ScGaO (space group I4/mmm)
functional: r2SCAN meta-GGA
theoretical density: 4.21 g/cc
energy relative to competing phases: 232 meV/atom
atomization energy per atom: 5.37 eV atom⁻¹
electronic density of states at the Fermi level N(E<sub>F</sub>): 0.27 per eV per atom

Ca3TiO4 (space group P-1)
functional: r2SCAN+U
theoretical density: 3.74 g/cc
energy relative to competing phases: 74 meV/atom

β-SrBr2 (space group Fm-3m)
functional: r2SCAN meta-GGA
theoretical density: 4.05 g/cc
energy relative to competing phases: 11 meV/atom
atomization energy per atom: 3.89 eV atom⁻¹
expt.: SrBr2 (P4/n): density = 4.2 g/cm³ (297 K), cohesive energy = 263.6 kcal/mol, or 3.81 eV per atom

InZrN (space group P4/nmm)
functional: r2SCAN meta-GGA
theoretical density: 6.59 g/cc
energy relative to competing phases: 227 meV/atom
atomization energy per atom: 5.37 eV atom⁻¹
electronic density of states at the Fermi level N(E<sub>F</sub>): 0.30 per eV per atom

Zn<sub>2</sub>CrS<sub>4</sub> (space group Cm)
functional: r2SCAN+rVV10
theoretical density: 3.94 g/cc
energy relative to competing phases: 110 meV/atom
atomization energy per atom: 3.62 eV atom⁻¹
electronic density of states at the Fermi level N(E<sub>F</sub>): 0.21 per eV per atom

BiGeSe<sub>4</sub> (space group P2<sub>1</sub>2<sub>1</sub>2)
functional: r2SCAN+rVV10
theoretical density: 5.79 g/cc
energy relative to competing phases: 29 meV/atom
atomization energy per atom: 3.21 eV atom⁻¹

Y<sub>2</sub>Fe<sub>4</sub>SnGe<sub>3</sub> (space group Amm2)
functional: r2SCAN meta-GGA
theoretical density: 6.90 g/cc
atomization energy per atom: 4.57 eV atom⁻¹
electronic density of states at the Fermi level N(E<sub>F</sub>): 0.456 per eV per atom

SnW<sub>2</sub>Se<sub>6</sub> (space group Pc)
functional: r2SCAN+rVV10
theoretical density: 7.34 g/cc
energy relative to competing phases: 114 meV/atom
atomization energy per atom: 4.50 eV atom⁻¹

Sr<sub>2</sub>BC<sub>5</sub> (space group C2)
functional: r2SCAN+rVV10
theoretical density: 3.14 g/cc
energy relative to competing phases: 32 meV/atom
atomization energy per atom: 6.29 eV atom⁻¹
electronic density of states at the Fermi level N(E<sub>F</sub>): 0.10 per eV per atom

Ni<sub>6</sub>O<sub>7</sub> (space group P-1)
functional: r2SCAN+U
theoretical density: 6.23 g/cc
energy relative to competing phases: 73 meV/atom
electronic density of states at the Fermi level N(E<sub>F</sub>): 0.29 per eV per atom

Cu<sub>3</sub>Mg<sub>2</sub>GaO<sub>8</sub> (space group P4<sub>3</sub>32)
functional: r2SCAN meta-GGA
theoretical density: 5.06 g/cc
energy relative to competing phases: 23 meV/atom
atomization energy per atom: 4.45 eV atom⁻¹

PtWCl<sub>6</sub> (space group P-1)
functional: r2SCAN+rVV10
theoretical density: 5.40 g/cc
energy relative to competing phases: 57 meV/atom
atomization energy per atom: 3.72 eV atom⁻¹